rev-vdW-DF2 gives the reaction ZrI4(g) + 4 SiH2I2(g) → ZrSi2(s) + 2 SiI2(g) + 8 HI(g) (remark: this method missed its lab check, putting depositions too far uphill) an electronic reaction energy of 7.80 eV, a reaction free energy with each gas at 1 bar (200 °C) of 4.35 eV, a reaction free energy with each gas at 1 bar (300 °C) of 3.72 eV and a reaction free energy with each gas at 1 bar (400 °C) of 3.09 eV.
r2SCAN on r2SCAN+rVV10 geometries gives a C atom (bonded to 2 H and 2 C; one of 2 alike) of intact adsorbed BuNH2 on clean Co(0001) (at a coverage of 1.19/nm²) (remark: the hole is probably overscreened in this small cell) a Bader charge of C (with the core hole, counting its charge) of -1.09 e and an adsorbate's gain of Bader electrons with the core hole (which overstates the charge transfer) of 0.35.
r2SCAN+rVV10 with HSE06 band edges predicts that a substitutional Rh impurity at the Pb site in B1 PbS (remark: spin-orbit coupling matters here, and is left out; less sure for a partly filled d or f shell; this method missed its lab check) has a transition level above valence band (+1/0) of 0.61 eV and a transition level below conduction band (+1/0) of 0.20 eV.
rev-vdW-DF2 predicts that the cyclo[C(CH2)CHCHCHCH]* → cyclo[C(CH2)CCHCHCH]* + H* step on D0₂₃-ZrAl3(110) (Al termination) (remark: not checked against measurements) has a reaction energy (each species adsorbed separately) of 0.35 eV.
harmonic transition-state theory on rev-vdW-DF2 predicts that the reaction CH3OH* → CH2OH* + H* on Ru(0001) precovered with 1.3 dmbd per nm² (1.59 nm² cell, dmbd: 2,3-dimethylbutadiene) (remark: this method missed its lab check on clean surfaces' barriers) has a log10 of the forward rate constant in s⁻¹ (200 °C) of 6.4, a log10 of the forward rate constant in s⁻¹ (300 °C) of 7.3, a log10 of the forward rate constant in s⁻¹ (400 °C) of 8.1 and a log10 of the backward rate constant in s⁻¹ (300 °C, per site at unit coverages) of 5.4.
r2SCAN+rVV10 on rescaled r2SCAN geometries gives Br at an interstitial site in Mo3Si (space group Pm-3n) (in 1 bar HBr + 1 bar H2, provided no compound precipitates) (remark: not checked against measurements; the small cell strains the interstitial, raising its energy) a log10 of the solubility in Br atoms per host atom (100 °C) of -147.7, a log10 of the solubility in Br atoms per host atom (400 °C) of -84.3 and a log10 of the solubility in Br atoms per host atom (800 °C) of -54.8.
PBEsol on HSE06 geometries predicts that the Te–Te complex (Te(Si)–Te(Si)) in Si (charge +1, spin 1/2, about C3v symmetry, nucleus: Si with 4 Si at 2.35 to 2.36 Å, 4.49 Å from the atom with the most spin, mean of 3 alike) (remark: probably depends on the cell's size) has a net spin on the atom (in its Voronoi cell) of 0.004 electrons.
DFT-HSE06 gives an O vacancy near the interface of Al2O3 on In0.5Ga0.5As(110) (3.3 Å into the amorphous Al2O3 from interface 2, the lower (110) face of In0.5Ga0.5As against Al2O3, at a site bonded to 3 Al) (remark: one site in one model; shallow levels aren't counted) a stable charge across the gap of In0.5Ga0.5As of 0.00 e.
ωB97M-V//r2SCAN+rVV10 gives GaMe3 adsorbed on InP(100)-(2×2), ending in P dimers with one H each (adsorbed without dissociation, 0.72/nm²) (remark: not checked against measurements; at best metastable, as a reacted form is lower in r2SCAN+rVV10) an adsorption energy (negative if bound) of -0.96 eV.
r2SCAN+rVV10 predicts that the hydrogen interstitial (H_i) in the vicinity of the monolayer WS2/a-HfO2 interface (0.4 Å into the monolayer WS2 from interface 2, bonded to 1 O at charge +1, bonded to 1 Hf at charge -1, Fermi level at the VBM of monolayer WS2, against H2 molecules) (remark: one site in one model; not checked against measurements) has a formation energy (charge +1) of -1.92 eV, a formation energy (charge 0) of 1.83 eV and a formation energy (charge -1) of 2.89 eV.
PBEsol with a finer k-mesh on r2SCAN+rVV10 geometries gives a Hf0.5Zr0.5O2(001) thin-film capacitor (polar Pca21 phase, SrO-terminated SrVO3(001) electrodes, short-circuited) (8 cation planes thick, ordered alloy, cubic perovskite SrVO3 strained to fit the film, abrupt single-domain model, polarization counted from cubic fluorite) (remark: the same calculation in HSE06 missed its lab check; the electrode is strained by up to 6.8%; sensitive to spin) an electron barrier (interface that the polarization points away from) of 1.31 eV, an electron barrier (interface that the polarization points toward) of 2.06 eV and a hole barrier (interface that the polarization points toward) of 1.98 eV.
DD-RSH-CAM gives a substitutional Sr impurity at the Y site in cubic Y2O3 (space group Ia-3) (at the 8a Wyckoff position with 6 O nearest neighbours, average distance 2.28 Å) a displacement of the Sr atom from the lattice site (charge +1) of 0.06 Å.
r2SCAN+rVV10//rev-vdW-DF2 gives the formation of CH3CHI* and H* from CH3CH2I* on the Rh(111) slab with Cp preadsorbed at a surface density of 1.9 nm⁻² (simulation cell of 1.57 nm² in the surface plane) (remark: the same calculation in rev-vdW-DF2 missed its lab check on clean surfaces' barriers; only an estimate, as no saddle converged; the slab's lower magnetic state isn't used; a reactant or product has no intact minimum; the clean surface's cell may differ in width; the clean surface's value is doubtful; further bonds break past the saddle) an energy of the transition state less that on the clean surface, both relative to the gas of 0.25 eV.
rev-vdW-DF2 predicts that the transition state for diffusion of O into the Si-terminated C49-TiSi2(021) surface (axes a < c < b, 1.2 O atoms/nm², between its most stable site up to 2.37 Å deep and that 2.37 to 4.73 Å deep) (remark: the real surface would probably be partly covered by its own adatoms) has a vibrational frequency of O in the fixed host (lower of two modes across the path) of 410 cm⁻¹ and a vibrational frequency of O in the fixed host (higher of two modes across the path) of 613 cm⁻¹.
ωB97X-D3(BJ) gives the gas-phase reaction MoH2Cp2 + SiH(OSiH3)3 → MoH(Si(OSiH3)3)Cp2 + H2 (second reactant: a molecular model of a hydride; surface modeled: silica) a Mo-H distance (reacting bond in the first reactant) of 1.67 Å, a Mo-H Mayer bond order (reacting bond in the first reactant) of 0.84, a Hirshfeld charge on the Mo in the first reactant of 0.35 e, a H-Si distance (reacting bond in the second reactant) of 1.47 Å and a H-Si Mayer bond order (reacting bond in the second reactant) of 0.97.
HSE06 on r2SCAN geometries predicts that GaAs (F-43m) with Hg on 6.25% of the Ga sites (1.4×10²¹ cm⁻³) (periodic array of neutral dopants, at the undoped r2SCAN lattice, no spin-orbit coupling) (remark: not checked against measurements) has an energy of the conduction valley at L relative to the band edge (undoped host) of 0.414 eV and a change on doping in the energy of the conduction valley at L relative to the band edge of 0.022 eV.
HSE06 at r2SCAN's lattice predicts that the La–H complex (La(Hf)–H(i)) in HfO2 (space group Pca2_1) (C1 geometry, q = -2) has a bond length H-Hf (the shortest at the defect) of 2.023 Å.
DFT-HSE06 gives a substitutional Au impurity at the Sn site in tetragonal rutile SnO2 (charge 0, spin 1/2, about C2h symmetry, nucleus: O with 2 Sn at 2.01 to 2.02 Å and 1 Au at 2.20 Å, 2.2 Å from the atom with the most spin, mean of 2 alike) an isotropic ¹⁷O hyperfine coupling a of -103 MHz, an axial ¹⁷O hyperfine coupling b (A∥ = a + 2b) of -35.3 MHz, a quadrupole coupling eQVzz/h of ¹⁷O of 7.83 MHz, a field-gradient asymmetry η of 0.14, a net spin on the atom (in its Voronoi cell) of 0.216 electrons and a net s spin on the atom (in its PAW sphere) of 0.013 electrons.
RPBE at r2SCAN's lattice predicts that a substitutional F impurity at the O site in sapphire (Al2O3) (charge -1, C1 symmetry, atom: the defect's F, with 2 Al as neighbours) has a single-atom (Einstein) wavenumber (stiffest axis, with all other atoms held) of 520 cm-1.
HSE06 on r2SCAN geometries predicts that a Zn atom (bonded to 4 O at 1.94 to 2.10 Å) in amorphous Ga-Zn oxide (Ga:Zn = 1:1) (defect-free, quenched sample 7) (remark: such values missed their lab check; a learned potential made the glass) has a quadrupole coupling C_Q of ⁶⁷Zn of 11.7 MHz.
DFT-r2SCAN predicts that an O atom (bonded to 3 In and 1 Zn; 3.11 Å from the defect) at an O vacancy (charge +2; the missing O was bonded to 2 In and 2 Zn; nearest metals In at 2.4 Å, In at 2.5 Å, Zn at 2.6 Å, Zn at 2.6 Å and Zn at 3.4 Å) in amorphous indium zinc oxide with an atomic In:Zn ratio of 1:5 (remark: not checked against measurements; a learned potential made the glass; without the cell's charged background, about 0.2 eV higher per unit of positive charge; with the core hole its sign may differ) has an initial-state O 1s binding-energy shift (relative to its element's mean in the defect-free film) of 0.32 eV and an initial-state O 1s binding-energy shift (relative to the same atom without the defect) of -0.01 eV.
rev-vdW-DF2 predicts that the band of the W-F stretch of F bonded to W (mixed with the bend of OH bonded to two Zn; the lower in wavenumber of 2 such; 2 modes per cell) at the reacting site after the step O-H* + WF6 → O-WF5* + HF on amorphous InGaZnO4 slab bearing 6.9 OH per square nanometer of surface (lateral cell size 1.2 nm²) (remark: one small patch, and a learned potential made the glass; the product may have lower forms) has a mean length of the stretching bonds of 1.915 Å.
DFT-r2SCAN gives amorphous Ru37Ta37N26 with one Ru atom replaced by Nb (averaged over the different sites) (remark: not checked against measurements; a learned potential made the glass; only 2 sites gave a value) a substitution energy (against bulk Nb and bulk Ru) of 0.03 eV.
r2SCAN+rVV10//rev-vdW-DF2 predicts that the reaction SiH3Cl* → SiH3* + Cl* on Si-terminated MnP-type RhSi(011) (axes b < a < c) precovered with 4.4 PF3 per nm² (simulation cell of 1.58 nm² in the surface plane) (remark: the same calculation in rev-vdW-DF2 missed its lab check on clean surfaces' barriers) has a reverse activation barrier from the separately adsorbed products of 2.02 eV and an energy of the transition state relative to the gas-phase reactant of 1.00 eV.